crystal & symmetry & system & method & remark & result \\
\hline
anticotunnite Li₂O(010) surface & - & 4.6-Å-thick slab & PBEsol+D3 & doubtful: it includes the strain energy of another functional's geometry & surface energy 1.36 J m-2 \\
orthorhombic Pb₃SnSe₂Te₂ & Fmm2 & - & DFT (LDA) & doubtful: it includes the strain energy of another functional's geometry & alloy formation enthalpy from the Pmm2 parent compounds Pb₂SeTe and Sn₂SeTe 4.514 meV per atom \\
tetragonal SbVO₄ & I4₁md & neutral antimony vacancy (Vac_Sb), supercell size: 24 atoms, reference: pure elements & r2SCAN+D3(BJ) & - & formation energy 4.26 eV \\
Ni3Au3InSn5 & P3m1 & neutral Au vacancy (site 1 of 3), 36-atom cell, from the pure elements & mBEEF & doubtful: it includes the strain energy of another functional's geometry & formation energy 1.57 eV \\
cubic Ca₃SbBr₃ & Pm3̄m & neutral calcium vacancy (V_Ca), supercell size: 28 atoms, reference: pure elements & PBEsol+D3(BJ)-ATM & doubtful: it includes the strain energy of another functional's geometry & formation energy 4.97 eV \\
WMo & - & (100) film, about 8 Å thick & DFT (LDA) & - & calculated band gap 0.00 eV \\
tetragonal Ag₂Zr & I4/mmm & - & TM & - & calculated band gap 0.00 eV \\
orthorhombic Al₄Ru₅CoWTi & Pmm2 & - & DFT-PBEsol & - & mean atomic volume 13.4 Å^3/atom \\
monoclinic AlIn₆P₇ & C2 & gallium incorporated on the indium sublattice (Ga_In) (site 3 of 3), 1/12 substitution & PET-OMat-S (machine-learned potential) & - & energy of substitution -0.28 eV \\
orthorhombic Ti₃NTe & Cmcm & neutral tellurium-on-titanium antisite defect (Te_Ti) (site 1 of 2), 30-atom supercell & DFT (r2SCAN) & - & average outward displacement of the defect's nearest neighbors 0.179 angstrom; greatest distance moved by any host atom 0.192 angstrom \\
BaAgAlH6 & F-43m & neutral Ag vacancy, 36-atom cell, from the pure elements & MACE-MPA-0 (machine-learned potential) & - & formation energy -0.89 eV \\
rhombohedral SnAs & R3m & two-dimensional (2D) nanosheet, 2 monolayers & HSEsol+SOC & - & E_vac − E_CBM 4.27 eV \\